DFT results

| formula | space group | system | theory | remark | result |
|---|---|---|---|---|---|
| [Ga(HO2)2(H2O)4]⁺ cation in water | - | octahedral, singlet, ligand bound by 2 O, protonated at O ×2; ligand, in any protonation state: peroxide | B3LYP-D4/C-PCM with 12 explicit outer waters | - | Ga–O(ligand) distance (mean) 1.937 Å; Ga–water bond distance (avg.) 2.040 Å; number of hydrogen bonds accepted from the solute by outer-shell water molecules 8; number of H-bonds accepted from outer-shell waters 3 |
| wurtzite Al0.75Sc0.25N with Ca on 2.08% of the cation sites and Si on 2.08% of the cation sites | - | stress-free, one quasi-random Al34Sc12SiCaN48 cell | r2SCAN+rVV10 | - | crystallographic density 3.359 g/cc; effective polar phonon frequency normal to the c axis 619 1/cm; effective polar phonon frequency along c 515 1/cm |
| amorphous InGaZnO4 | - | O atom (bonded to 3 In and 1 Zn at 1.98 to 2.16 Å), defect-free quenched configuration #1 | r2SCAN with semicore states | such values missed their lab check; a learned potential made the glass | oxygen-17 quadrupolar coupling C_Q -2.24 MHz |
| gaseous LuH | - | name: lutetium monohydride | r2SCAN-D4//ωB97X-D3(BJ) | not checked against measurements | ionisation energy (vertical) 6.53 eV; adiabatic ionisation potential (AIP) 6.51 eV |
| SiCl3CH3 on Si-terminated C54-TiSi2(111) | - | - | rev-vdW-DF2 | this method missed its lab check on binding energies | harmonic Gibbs free energy of adsorption at 10 Pa and 200 °C 0.82 eV; harmonic Gibbs free energy of adsorption at 10 Pa and 300 °C 1.06 eV; harmonic Gibbs free energy of adsorption at 10 Pa and 400 °C 1.29 eV |
| nickel monoaluminide | No. 221 | tensile loading in the [110] direction, uniaxial stress state | RPBE | past the first instability in r2SCAN | true stress in tension at 10% strain 15.9 GPa; true stress in tension at 12.5% strain 18.4 GPa; true stress in tension at 15% strain 20.2 GPa; true stress in tension at 17.5% strain 21.5 GPa; true stress in tension at 20% strain 21.8 GPa; true stress in tension at 22.5% strain 21.7 GPa |
| *CH3C(C)CCH3 + *O → *CH3C(C)CCH2 + *OH on Ru(0001) | - | - | rev-vdW-DF2 | - | r(C···H) of the scissile bond in the transition structure 1.45 Å; length of the forming H-O bond in the transition state 1.24 Å; transition-state imaginary-mode wavenumber with immobile slab atoms, sign dropped 1412 1/cm; total net Bader charge of the adsorbed species in the TS geometry -1.47 e; ΔZPE‡ (forward) -0.14 eV |
| elementary step SiIN(CH3)2* + * → SiN(CH3)2* + I* on Mo3Si(110) with Si termination | - | - | harmonic transition-state theory on rev-vdW-DF2 | this method missed its lab check on barriers | log10 of the forward rate coefficient in s⁻¹ at 200 °C 12.1; log10 of the forward rate coefficient in s⁻¹ at 300 °C 12.5; log10 of the forward rate coefficient in s⁻¹ at 400 °C 12.9; log10 of the backward rate constant in site⁻¹ s⁻¹ at 300 °C and unit coverages 11.4 |
| reaction AlCpI* → Al(Cp)* + I* on Al-terminated Al3Ti(110) | - | - | RPBE//rev-vdW-DF2 | this method puts whole depositions too far uphill | ΔE_rxn (species adsorbed separately) -0.12 eV |
| clean Cu(111) | - | reaction Ru(EtCp)2 → C14H17Ru* + H* (by C-H scission; Ru(EtCp)2 = bis(ethylcyclopentadienyl)ruthenium) at a full inhibitor layer of pyridine (bound by pyridine → C5H4N* + ½ H2; 4.7 per nm²), less one molecule per cell,, 1.48 nm² supercell | r2SCAN+rVV10 | not checked against measurements | reaction energy to the adsorbed products, relative to the separated reactants 0.54 eV |
| (0001)-oriented 4H-SiC whose topmost Si atoms each carry one OH | - | etch step (*C)3Si(OH) + H2O(g) + H2O(g) → (*C)2Si(OH)2 + *CH + H2O(g) (H2O breaking the Si-C back bond, with a second H2O as the proton's relay), 0.98 nm² surface cell | r2SCAN+rVV10 | not checked against measurements; on the hexagonally stacked one of this polytype's two terraces | total adsorption energy of the two co-adsorbed reactants (negative for exothermic adsorption) -1.10 eV; relative energy of the separated products (separated reactants = 0) 1.94 eV; overall reaction energy at the best site identified (reactants and products both separated) 1.67 eV; reaction energy from separated reactants to adsorbed products 1.39 eV |
| cation–anion co-doped tetragonal ZrO2 (P42/nmc) with La on 12.5% of cation sites and F on 6.25% of anion sites | - | zero external stress, random alloy modelled by one Zr28La4O60F4 SQS | HSE06 on r2SCAN+rVV10 geometries | the same calculation in r2SCAN+rVV10 missed its lab check; the tetragonal cell is distorted, and is tetragonal only on average | energy relative to the polar o-phase (Pca2_1) 14.7 meV per formula unit |
| clean Mo(110) | - | reaction MoO2Cl2 → MoOCl2* + O* at a full inhibitor layer of hexanethiol (bound by HexSH → C6H13* + S* + ½ H2; 2.6 per nm²), 1.54 nm² supercell | r2SCAN+rVV10 | not checked against measurements; other bonds change too; the inhibitors move aside, over an unknown barrier | reaction energy to the adsorbed products, relative to the separated reactants -2.66 eV |
| Cl-terminated Si0.5Ge0.5(100)-(2×1) (one Cl per dimer atom) after adsorption of 13.1 O atoms/nm² | - | reaction O(g) → O(surface), 1.23 nm² surface cell | RPBE//r2SCAN+rVV10 | r2SCAN+rVV10 missed its lab check on metals; a rebuilt layer, which a real surface needn't reach; one random arrangement of the alloy | ΔEr averaged over coverage from 0 to this value -6.21 eV |
| amorphous InGaZnO_x (In/Ga/Zn molar ratio 4/2/3) | - | In atom (bonded to 6 O at 2.14 to 2.45 Å), defect-free quenched configuration #4 | HSE06 on r2SCAN geometries | such values missed their lab check, which had only other elements; a learned potential made the glass; the sign means little, as η is near 1 | ¹¹⁵In NMR quadrupolar coupling parameter C_Q 240 MHz |
| gas-phase dissociative ionization e⁻ + HfCl4(OMe2) → HfCl4 + Me2O⁺ + 2 e⁻ | - | - | r2SCAN-D4//ωB97X-D3(BJ) | not checked against measurements | 0 K thermochemical limit for the reaction 10.17 eV |
| a-SiO2 with an OH site density of 4.1 sites/nm² | - | inhibitor layer of 2,2,6,6-tetramethyl-3,5-heptanedione (enol) (bound by Hthd + OH* → C11H19O2* + H2O), 1.45 nm² supercell | ωB97M-V//r2SCAN+rVV10 | r2SCAN+rVV10 missed its lab check on layers' densities and losses; one patch of a glass that a learned potential made; the slab has a lower form | incremental reaction energy per molecule from 0 to 0.7 molecules per nm² -0.40 eV |
| alpha-quartz GeO2 | P3121 | vacancy of O next to a vacancy of O, charge +1, spin 1/2, about C1 symmetry, nucleus: Ge with 3 O at 1.76 to 1.77 Å and 1 Ge at 2.56 Å, 2.56 Å from the atom with the most spin | r2SCAN on HSE06 geometries | this charge is never the stable one; the isotropic part lacks core polarization | a_iso(⁷³Ge) -259 MHz; ⁷³Ge axial hyperfine parameter b (defined by A∥ = a + 2b) -8.12 MHz |
| AlHMe2 adsorbed on Si(100)-(2×1), with one H on each dimer atom | - | adsorbed without dissociation, 0.85/nm² | r2SCAN+rVV10 | at best metastable, as a reacted form is lower in r2SCAN+rVV10 | shortest adsorbate–surface Al–H distance 2.18 Å; largest change in aluminum-hydrogen bond length on adsorption 0.021 Å |
| amorphous Ga-Zn-O with Ga:Zn = 1:1 | - | Ga atom (neighbours O at 1.84, 1.84, 1.85 and 1.95 Å; H at 1.96 Å; nearest metal Zn at 2.84 Å; 1.96 Å from the defect) at an O vacancy holding one H (charge 0; as H on metal; the missing O was bonded to 1 Ga and 2 Zn; nearest metals Ga at 1.6 Å, Zn at 1.7 Å, Zn at 2.3 Å, Ga at 3.2 Å and Ga at 3.4 Å) | LAK on r2SCAN geometries | a learned potential made the glass; this form is never the stable one in HSE06 | Ns↑ − Ns↓ in the atom's PAW sphere -0.001 electrons; p-orbital spin population in the atom's PAW sphere 0.001 electrons; nd↑ − nd↓ in the atom's PAW sphere 0.003 electrons |
| the product complex of the gas-phase silylation Pt(acac)2 + SiH4 → Pt(SiH3)(acac) + Hacac | - | singlet; Hacac: acetylacetone (enol), acac: acetylacetonate | ωB97X-D3(BJ) | - | distance between the H and O atoms that become bonded in the reaction 1.01 Å; H–O Mayer BO (bond made in the reaction) 0.76 |
| HfNBr2* dissociation to HfNBr* + Br* on the HfN(100) surface exposing both Hf and N | - | - | harmonic transition-state theory on r2SCAN+rVV10//rev-vdW-DF2 | the same calculation in rev-vdW-DF2 missed its lab check on barriers; the program warned about an electronic state | log10 of the forward rate coefficient in s⁻¹ at 200 °C 4.1; log10 of the forward rate coefficient in s⁻¹ at 300 °C 5.6; log10 of the forward rate coefficient in s⁻¹ at 400 °C 6.7; log10 of the backward rate constant in site⁻¹ s⁻¹ at 300 °C and unit coverages 7.4 |
| near-surface B out-diffusion in Ta(110) | - | θ_B = 1.6 nm⁻², IS: lowest subsurface minimum at depth ≤ 2.15 Å, FS: lowest on-surface minimum | r2SCAN+rVV10 + harmonic transition-state theory on rescaled rev-vdW-DF2 geometries and vibrations | not checked against measurements | log₁₀(k/s⁻¹) at 200 °C 2.0; log₁₀(k/s⁻¹) at 300 °C 3.9; log₁₀(k/s⁻¹) at 400 °C 5.3 |
| dissociative electron ionisation of an isolated SiH2F2 molecule into SiH2F⁺, atomic fluorine and 2 outgoing electrons | - | - | PBE0-D3(BJ)//ωB97X-D3(BJ) | not checked against measurements | 0 K thermochemical limit for the reaction 14.74 eV |
| wurtzite Al0.75Sc0.25N co-doped with Ti on 8.33% of cation sites and C on 8.33% of anion sites | - | σ = 0, monodomain, single SQS configuration, Al32Sc12Ti4C4N44 | HSE06 hybrid DFT | the same calculation in r2SCAN+rVV10 missed its lab check | piezoelectric coefficient d33 20.7 pm/V; piezoelectric coefficient d31 -7.2 pm/V; piezoelectric coefficient d15 -1.7 pm/V; thin-film piezoelectric coefficient d33,f along c, substrate-clamped 11.93 pm/V |
| the gas-phase oxidative addition Rh(CH2CHCH2)(CO)2 + Si2H6 → Rh(CH2CHCH2)(SiH3)2(CO)2 | - | - | PW6B95-D3(BJ)//ωB97X-D3(BJ) | the same calculation in ωB97M-V missed its lab check on transition metals' reaction enthalpies | ΔH of reaction at 298 K -53.3 kJ/mol |
| Ni2Al3 (0001) | No. 164 | outer planes as cut: Al/Ni/Al/Al at depths of 0.0/0.7/1.7/3.2 Å, axes: 4.0 × 4.0 × 4.9 Å | rev-vdW-DF2 | not checked against measurements | work function Φ 4.45 eV |
| elementary step SiBr2Cl* + * → SiBrCl* + Br* on TaSi2(10-12) with Si termination | - | - | r2SCAN+rVV10//rev-vdW-DF2 | the same calculation in rev-vdW-DF2 missed its lab check | barrier height from the adsorbed reactant to the transition state 0.18 eV |
| the aqueous oxidation of the Si-H bond of SiH(SiH3)2-H (a cluster model of silicon) by H2O2 with HCl | - | 3 further explicit waters, etchant at 1 mol/L, its parts already together, one-step oxidation | ωB97M-V/C-PCM//B3LYP-D4 | this method missed its lab check; probably too high, as this functional overestimates saddles with a long O-O bond | Gibbs free energy barrier at 25 °C (largest rise from the reactants or any preceding minimum) 139.6 kJ/mol; log10(k_Eyring/s⁻¹) per bond at 25 °C with 1 mol/L pre-associated etchant -11.7 |
| gas-phase reaction TaF4(NHMe) → TaHF4 + HN=CH2 | - | - | r2SCAN-D4//PBE0-D3(BJ) | not checked against measurements; the saddle lies below the separated products | single-step barrier height in enthalpy at 298 K 197.9 kJ/mol |
| clean W(110) | - | C atom (in C8H23N4Zr; bonded to 3 H and N; one of 7 alike) of reacted Zr(NMe2)4 (split into C8H23N4Zr (on W) and H (on W)), θ = 0.88 nm⁻² | r2SCAN ΔSCF on r2SCAN+rVV10 geometries | not checked against measurements; other products may be lower | C 1s BE shift (adsorbate-free surface WF added, ref. C bonded to 3 H and N in TDMAZ gas) -0.43 eV; initial-state part of the C 1s shift (relative to C bonded to 3 H and N in gaseous Zr(NMe2)4, after adding the adsorbate-free surface's work function) 1.99 eV; final-state (screening) part of the C 1s shift (relative to C bonded to 3 H and N in gaseous Zr(NMe2)4, after adding the adsorbate-free surface's work function) -2.42 eV |
| bixbyite In2O3 | Ia-3 | interstitial N, charge 0, C1 symmetry, local vibrational mode: the 2nd highest of 3, an asymmetric In-N-In stretch | PBEsol at r2SCAN's lattice | its lab check passed, but had no case like this; may lie within the host's longitudinal optical band | ν_harm 625 1/cm |